Simulation summary

## Co1 Ir2 Zr4 (space group R-3m, #166), +1% biaxial strain in the (0001) plane
DFT (r2SCAN) results
net magnetization: 0.18 μB per atom